First-principles data

When the reaction Sc(Me2amd)3* + 3 H* (on O) → Sc vacancy holding 3 H + Sc(Me2amd)3(g) (Me2amd = N,N'-dimethylacetamidinate) at a top Sc atom (originally bonded to 5 O) on bare bixbyite-type Sc₂O₃(111) (A = 1.67 nm² per surface cell) is calculated with RPBE//r²SCAN+rVV10 (remark: not checked against measurements; a state may be metastable), the energy change on desorption of the etch product is -0.77 eV. We ran r²SCAN ΔSCF on a vanadium dopant on a Ge site in rutile GeO₂ (charge +1, atom: O with 1 V at 1.85 Å and 2 Ge at 1.92 to 1.95 Å, 1.9 Å from the defect) (remark: such values missed their lab check) and found that its initial-state contribution to the O 1s core-level shift relative to the perfect crystal is 0.81 eV. When an O atom (bonded to 2 In and 1 Ga; to 2 In, 1 Ga and 1 Zn without the defect; 3.72 Å from the defect) at interstitial H (charge -1; as a hydroxyl; nearest metals In at 2.6 Å, Ga at 2.8 Å, In at 2.9 Å, Ga at 3.0 Å and In at 3.1 Å) in amorphous phase of In-Ga-Zn-O with 2:3:1 cation stoichiometry is calculated with DFT-r2SCAN (remark: not checked against measurements; a learned potential made the glass; metals trap two of the electrons, and in HSE06 such forms are almost never as stable as charge +1; includes a lasting rearrangement of the glass; without the cell's charged background, about 0.2 eV higher per unit of positive charge; with the core hole its sign may differ), the initial-state O 1s binding energy relative to the average for oxygen in the defect-free film is 0.19 eV and the change in the atom's initial-state O 1s binding energy on introducing the defect is 0.00 eV. When H interstitial in amorphous In-Y-O (In:Y = 5:1) (charge state -1, H forms a hydroxyl on an O with three In neighbours (2.14, 2.42, 2.44 Å), nearest other O 1.65 Å from H) is calculated with DFT-r2SCAN (remark: a learned potential made the glass; this method's wavenumbers just missed their lab check), the harmonic ν(O-H) is 3132 cm⁻¹, the d(O–H) is 0.994 Å and the Bader charge on H is 0.60 e. We ran TASK on r²SCAN geometries on cubic BN (F-43m) with Ge/(Ge+B) = 3.12% (2.7×10²¹ cm⁻³) (neutral dopants in a periodic supercell, undoped r2SCAN lattice parameters, without SOC) (remark: not checked against measurements) and found that its VBM energy of the doped crystal relative to the pristine VBM, after alignment at the host cores is -0.074 eV, its unfolded spectral weight of the valence band maximum is 98 %, its Ge share of the VB edge is 0.9 %, its doping-induced conduction band edge shift (aligned at the host cores) is -0.269 eV, its remaining spectral weight at the bottom of the conduction band is 98 % and its Ge contribution to the conduction band minimum is 9.8 %. When Ga on Zr's site in monoclinic ZrO2 (P21/c) (charge -1) is calculated with DFT-HSE06, the Ga–O stretching force constant for the 4th nearest O atom is 0.5 eV/Å², the Ga–O stretching force constant for the 5th nearest O atom is -0.4 eV/Å² and the Ga–O stretching force constant for the 6th nearest O atom is -2.9 eV/Å². When an O atom (bonded to 2 Ga and 1 Zn; 3.06 Å from the defect) at interstitial H (charge -1; as a hydroxyl; nearest metals Ga at 2.4 Å, Zn at 2.5 Å, Zn at 2.7 Å, Ga at 3.2 Å and Ga at 3.2 Å) in amorphous oxide of Ga and Zn in the atomic ratio 2:1 is calculated with DFT-r2SCAN (remark: not checked against measurements; a learned potential made the glass; metals trap two of the electrons; without the cell's charged background, about 0.2 eV higher per unit of positive charge; with the core hole its sign may differ), the initial-state O 1s binding energy relative to the average for oxygen in the defect-free film is -0.10 eV and the change in the atom's initial-state O 1s binding energy on introducing the defect is -0.21 eV. We ran DFT-HSE06 on a Ni dopant on an Al site in rhombohedral LaAlO₃ (R3̄c) (N↑ − N↓ equivalent to 1 μB at q = 0 and 2 μB at q = -1) and found that its trap level E_t − E_v (0/-1) is 1.53 eV and its trap depth E_c − E_t (0/-1) is 3.93 eV. When InMe3 adsorbed on fluorinated MgO(111), with 13.1 bridging F per nm² (1.09 intact molecules per nm²) is calculated with RPBE-D3//r²SCAN+rVV10 (remark: not checked against measurements), the ΔE_ads (negative means binding) is -0.55 eV. We ran r²SCAN+rVV10 on the etch step (*Ge)2(*GeI)GeI + Br(g) → (*Ge)2GeIBr + *GeI• (Br• breaking the Ge-Ge dimer bond) on dimer-reconstructed Ge(100)-(2×1) surface with each dimer atom capped by one I (A = 1.28 nm² per surface cell) (remark: its electronic state is in doubt; the etchant has already bound at the start; the saddle may be that of another motion; without the halogen atom's spin-orbit coupling) and found that its ΔZPE of the transition state relative to the separated reactants is 0.01 eV. We ran harmonic transition-state theory on r²SCAN+rVV10//rev-vdW-DF2 on the reaction Pt(CO)* → Pt* + CO* on Si-terminated PtSi(011) (axes b < a < c) precovered with 12.7 Pt per nm² (lateral cell area: 1.58 nm²) (remark: the same calculation in rev-vdW-DF2 missed its lab check on clean surfaces' barriers; the surface itself rearranges; the layer rearranges into a lower form than its reference; the layer has a lower arrangement that the search missed; the barrier may be too high, as the path starts above the reactants' lowest state; counts from the reactant's rearranged layer; the top may be too high, as its layer is in a higher form than the reactant's; the layer is metastable) and found that its log10 k_f(200 °C) in s⁻¹ is 5.2, its log10 k_f(300 °C) in s⁻¹ is 6.5 and its log10 k_f(400 °C) in s⁻¹ is 7.3. We ran r²SCAN molecular dynamics on one impact of a neutral 5 eV H atom on bare monoclinic HfO2(-111) (incident along the normal, on a line that passes 0.80 Å from O 1.2 Å below the top and 1.59 Å from Hf 1.2 Å below the top, slab at 0 K, depths below the host's highest atom, negative above it) (remark: one trajectory, not a mean) and found that its distance from the projectile to the nearest atom at 235.2 fs is 1.94 Å. We ran rev-vdW-DF2 on the reaction CH3OH* → CH3* + OH* on Ir(111) precovered with 1.9 (MeCp) per nm² (lateral cell area: 1.61 nm²) (remark: this method missed its lab check on clean surfaces' barriers) and found that its activation energy from the adsorbed reactant is 1.90 eV, its reverse E_a relative to isolated adsorbed products is 2.17 eV and its apparent activation barrier, referenced to the gas-phase reactant is 1.36 eV. When the reaction O(surface) + F2(g) → 2 F(surface) + 1/2 O2(g) on initially bare (110) surface of rutile SnO₂ after exchanging 0.8 oxygen atoms per square nanometer for 2 fluorine atoms apiece (A = 1.29 nm² per surface cell) is calculated with r²SCAN+rVV10 (remark: not checked against measurements; sensitive to the slab's thickness), the mean ΔE_rxn from zero up to this coverage is -5.32 eV. When an added Zr atom in a-Cu₅₀Zr₅₀ (initial guess: largest voids, structure relaxed, mean across sites) is calculated with PBEsol on r²SCAN geometries (remark: the same calculation in r2SCAN missed its lab check; a learned potential made the glass; single hops understate the barrier to diffusion), the lowest hopping barrier (single jump) is 1.24 eV. When the recoil ejection of SiO from the surface of Si₀.₅Ge₀.₅(100)-(2×1) with one H on each dimer atom, then O added at 0.8 per nm² (SiO (bridging ligands included) given a 10.31 eV kick normal to and out of the surface, 3 Si-Ge and 1 O-Si bonds to the surface, Si lying 2.83 Å below the top atom, 1.22 nm² lateral cell, 0 K, one MD run) is calculated with r²SCAN molecular dynamics, the net spin moment inside the atomic spheres of the SiO at 8.09 fs is 0.00 μB, the net spin moment inside the atomic spheres of the SiO at 16.82 fs is 0.00 μB, the net spin moment inside the atomic spheres of the SiO at 27.3 fs is 0.04 μB, the net spin moment inside the atomic spheres of the SiO at 40.8 fs is 0.04 μB, the net spin moment inside the atomic spheres of the SiO at 54.3 fs is 0.11 μB and the net spin moment inside the atomic spheres of the SiO at 70.8 fs is 0.27 μB.